DFT results

Rh2Zr5 [C2/c] by r²SCAN, for the best-conducting or the mean polarisation (remark: above a zero of ε1 at 2.93 eV that is too damped to count) → energy of the lowest plasmon for the best-conducting or the mean polarisation 14.64 eV
LiSn2Te3 [Immm] by r²SCAN+rVV10, for the best-conducting or the mean polarisation (remark: above a zero of ε1 at 1.07 eV that is too damped to count) → energy of the lowest plasmon for the best-conducting or the mean polarisation 15.30 eV
ErNi2P2 [I4/mmm] by r²SCAN+rVV10, for the best-conducting or the mean polarisation (remark: above a zero of ε1 at 0.62 eV that is too damped to count) → energy of the lowest plasmon for the best-conducting or the mean polarisation 19.04 eV
NiHfY [P4/nmm] by r²SCAN+rVV10, for the best-conducting or the mean polarisation (remark: above a zero of ε1 at 0.88 eV that is too damped to count) → energy of the lowest plasmon for the best-conducting or the mean polarisation 13.63 eV
Ni4MgY [F-43m], wavelength: 800, thickness: 10 by PBEsol, for the best-conducting or the mean polarisation (remark: above a zero of ε1 at 0.41 eV that is too damped to count) → energy of the lowest plasmon for the best-conducting or the mean polarisation 8.31 eV
Sc3Sb2Se [C2/m] by r²SCAN, for the best-conducting or the mean polarisation (remark: above a zero of ε1 at 0.92 eV that is too damped to count) → energy of the lowest plasmon for the best-conducting or the mean polarisation 16.33 eV
Ba2NaO [Cmme] by r²SCAN, for the best-conducting or the mean polarisation → energy of the lowest plasmon for the best-conducting or the mean polarisation 3.08 eV
TaSe5 [Cmcm] by r²SCAN, for the best-conducting or the mean polarisation (remark: above a zero of ε1 at 2.04 eV that is too damped to count) → energy of the lowest plasmon for the best-conducting or the mean polarisation 19.94 eV
Al3Y4Li [I4/mmm] by r²SCAN, for the best-conducting or the mean polarisation (remark: above a zero of ε1 at 0.57 eV that is too damped to count) → energy of the lowest plasmon for the best-conducting or the mean polarisation 13.08 eV
Ta3P [P42/n] by r²SCAN, for the best-conducting or the mean polarisation (remark: above a zero of ε1 at 0.88 eV that is too damped to count) → energy of the lowest plasmon for the best-conducting or the mean polarisation 22.43 eV
Ni3Fe2 [C2/m] by r²SCAN, for the best-conducting or the mean polarisation (remark: above a zero of ε1 at 6.76 eV that is too damped to count) → energy of the lowest plasmon for the best-conducting or the mean polarisation 11.79 eV
Mn5Ge [Cmmm] by r²SCAN, for the best-conducting or the mean polarisation (remark: above a zero of ε1 at 1.50 eV that is too damped to count) → energy of the lowest plasmon for the best-conducting or the mean polarisation 16.56 eV